Calculated properties

reaction AlCpI* → AlI* + (Cp)* on Al-terminated θ-CuAl2(001) | harmonic transition-state theory on rev-vdW-DF2 (remark: this method missed its lab check on barriers) | log10(k_f/s⁻¹) at 200 °C: 9.0 | log10(k_f/s⁻¹) at 300 °C: 9.3 | log10(k_f/s⁻¹) at 400 °C: 9.5 | log10 of the reverse rate constant in s⁻¹ at 300 °C, per site at unit coverages: 8.7
dissociation of adsorbed SiH₂F into adsorbed SiH₂ and F on the Ni/Si-terminated NiSi(111) surface | harmonic transition-state theory on RPBE//rev-vdW-DF2 | log10(k_f/s⁻¹) at 200 °C: 5.0 | log10(k_f/s⁻¹) at 300 °C: 6.3 | log10(k_f/s⁻¹) at 400 °C: 7.2 | log10 of the reverse rate constant in s⁻¹ at 300 °C, per site at unit coverages: 2.8
CHCHCHCC + O → CCHCHCC + OH reaction with all species adsorbed on Ru(10-11) | harmonic transition-state theory on rev-vdW-DF2 (remark: this method missed its lab check on barriers) | log10 of the forward rate constant in site⁻¹ s⁻¹ at 200 °C and unit coverages: 1.6 | log10 of the forward rate constant in site⁻¹ s⁻¹ at 300 °C and unit coverages: 3.6 | log10 of the forward rate constant in site⁻¹ s⁻¹ at 400 °C and unit coverages: 5.0 | log10 of the reverse rate constant in s⁻¹ at 300 °C, per site at unit coverages: 5.3
the reaction cyclo[C(CH2CH3)(SiCl)CHCHCHCH]* → cyclo[C(CH2CH3)(Si)CHCHCHCH]* + Cl* on Si-terminated CoSi2(111) | harmonic transition-state theory on RPBE//rev-vdW-DF2 (remark: the saddle has no imaginary mode on a rigid slab; a lower path, on which other bonds change too, may exist; the barrier may be too low, as DFT didn't follow the whole path) | log10(k_f/s⁻¹) at 200 °C: 2.6 | log10(k_f/s⁻¹) at 300 °C: 4.4 | log10(k_f/s⁻¹) at 400 °C: 5.6 | log10 of the reverse rate constant in s⁻¹ at 300 °C, per site at unit coverages: -1.4
elementary step CH₃CH₂CH₂* + * → CH₃CH₂CH* + H* on RuAl(100) with Al termination | harmonic transition-state theory on rev-vdW-DF2 (remark: this method missed its lab check on barriers) | log10(k_f/s⁻¹) at 200 °C: -5.0 | log10(k_f/s⁻¹) at 300 °C: -1.9 | log10(k_f/s⁻¹) at 400 °C: 0.3 | log10 of the reverse rate constant in s⁻¹ at 300 °C, per site at unit coverages: 4.4
reaction MoH2Cp2* → MoHCp2* + H* on Mo/N-terminated β-Mo2N(001) | harmonic transition-state theory on rev-vdW-DF2 (remark: this method missed its lab check on barriers; it probably has a faster way to split) | log10(k_f/s⁻¹) at 200 °C: 9.0 | log10(k_f/s⁻¹) at 300 °C: 9.7 | log10(k_f/s⁻¹) at 400 °C: 10.3 | log10 of the reverse rate constant in s⁻¹ at 300 °C, per site at unit coverages: 10.5 | base-10 logarithm of the reactive sticking coefficient at 300 °C: 0.0
CHCHCHCHCHCHCCH + O → CHCHCHCHCHCHCC + OH reaction with all species adsorbed on Cu(111) | harmonic transition-state theory on r²SCAN+rVV10//rev-vdW-DF2 (remark: the same calculation in rev-vdW-DF2 missed its lab check on barriers; close to its periodic image, so may depend on the cell's size) | log10 of the forward rate constant in site⁻¹ s⁻¹ at 200 °C and unit coverages: 5.5 | log10 of the forward rate constant in site⁻¹ s⁻¹ at 300 °C and unit coverages: 6.9 | log10 of the forward rate constant in site⁻¹ s⁻¹ at 400 °C and unit coverages: 7.9 | log10 of the reverse rate constant in s⁻¹ at 300 °C, per site at unit coverages: 3.3
the reaction AlH(CH3)Br* → Al(CH3)Br* + H* on Al-terminated Al3Ta(110) | harmonic transition-state theory on r²SCAN+rVV10//rev-vdW-DF2 (remark: the same calculation in rev-vdW-DF2 missed its lab check on barriers) | log10(k_f/s⁻¹) at 200 °C: 6.3 | log10(k_f/s⁻¹) at 300 °C: 7.7 | log10(k_f/s⁻¹) at 400 °C: 8.6 | base-10 logarithm of the reactive sticking coefficient at 300 °C: 0.0
elementary step AlH(CH₃)₂* + * → Al(CH₃)₂* + H* on Al₃Ti(110) with Al termination | harmonic transition-state theory on r²SCAN+rVV10//rev-vdW-DF2 (remark: the same calculation in rev-vdW-DF2 missed its lab check on barriers) | log10(k_f/s⁻¹) at 200 °C: 9.0 | log10(k_f/s⁻¹) at 300 °C: 9.8 | log10(k_f/s⁻¹) at 400 °C: 10.4 | log10 of the reverse rate constant in s⁻¹ at 300 °C, per site at unit coverages: 9.7 | base-10 logarithm of the reactive sticking coefficient at 300 °C: 0.0
bond-breaking step CO₂* → CO* + O* on oxygen-precovered rhodium (211), 15.0 O nm⁻², surface cell area 1.07 nm² | harmonic transition-state theory on r²SCAN+rVV10//rev-vdW-DF2 (remark: the same calculation in rev-vdW-DF2 missed its lab check on clean surfaces' barriers; the surface itself rearranges; the barrier may be too high, as the path starts above the reactants' lowest state; the layer rearranges into a higher form than its reference, and a lower one may exist; the search may have missed a lower arrangement of the layer; the slab's lower magnetic state isn't used) | log10(k_f/s⁻¹) at 200 °C: -13.6 | log10(k_f/s⁻¹) at 300 °C: -9.4 | log10(k_f/s⁻¹) at 400 °C: -6.5
reaction cyclo[CH2CH2CH2CHCH2CH2CHCH]* → cod* + H* on Al/Ir-terminated IrAl(110), cod: 1,5-cyclooctadiene | harmonic transition-state theory on r²SCAN+rVV10//rev-vdW-DF2 (remark: the same calculation in rev-vdW-DF2 missed its lab check on barriers; the barrier may be too low, as DFT didn't follow the whole path) | log10(k_f/s⁻¹) at 200 °C: 8.5 | log10(k_f/s⁻¹) at 300 °C: 9.3 | log10(k_f/s⁻¹) at 400 °C: 9.9 | log10 of the reverse rate constant in s⁻¹ at 300 °C, per site at unit coverages: 1.3
surface reaction CHCHCHCHCCH_ads → CHCCHCHCCH_ads + H_ads on single-crystal Mo(111) | harmonic transition-state theory on RPBE//rev-vdW-DF2 | log10(k_f/s⁻¹) at 200 °C: 9.9 | log10(k_f/s⁻¹) at 300 °C: 10.4 | log10(k_f/s⁻¹) at 400 °C: 10.8 | log10 of the reverse rate constant in s⁻¹ at 300 °C, per site at unit coverages: 2.0
the reaction CNH2* → NH2* + C* on Al/Rh-terminated RhAl(110) | harmonic transition-state theory on optB88-vdW//rev-vdW-DF2 (remark: the same calculation in rev-vdW-DF2 missed its lab check on barriers) | log10(k_f/s⁻¹) at 200 °C: -2.9 | log10(k_f/s⁻¹) at 300 °C: -0.1 | log10(k_f/s⁻¹) at 400 °C: 1.9 | log10 of the reverse rate constant in s⁻¹ at 300 °C, per site at unit coverages: 6.7
the reaction SiI3* → SiI2* + I* on Si-terminated C49-TiSi2(021) (axes a < c < b) | harmonic transition-state theory on r²SCAN+rVV10//rev-vdW-DF2 (remark: the same calculation in rev-vdW-DF2 missed its lab check on barriers; the surface itself rearranges; an adsorbate has partly split; DFT didn't follow the whole path; the saddle is mainly another motion than the bond's breaking) | log10(k_f/s⁻¹) at 200 °C: 11.8 | log10(k_f/s⁻¹) at 300 °C: 11.9 | log10(k_f/s⁻¹) at 400 °C: 11.9
the reaction AlBrCl* → AlBr* + Cl* on Al-terminated γ-TiAl(110) | harmonic transition-state theory on RPBE//rev-vdW-DF2 | log10(k_f/s⁻¹) at 200 °C: 9.2 | log10(k_f/s⁻¹) at 300 °C: 9.8 | log10(k_f/s⁻¹) at 400 °C: 10.2 | log10 of the reverse rate constant in s⁻¹ at 300 °C, per site at unit coverages: 11.6
dissociation of adsorbed CH₂OH into adsorbed HCHO and H on the Hf/N-terminated HfN(100) surface | harmonic transition-state theory on r²SCAN+rVV10//rev-vdW-DF2 (remark: the same calculation in rev-vdW-DF2 missed its lab check on barriers; the program warned about an electronic state) | log10(k_f/s⁻¹) at 200 °C: 7.0 | log10(k_f/s⁻¹) at 300 °C: 7.9 | log10(k_f/s⁻¹) at 400 °C: 8.5 | log10 of the reverse rate constant in s⁻¹ at 300 °C, per site at unit coverages: -3.1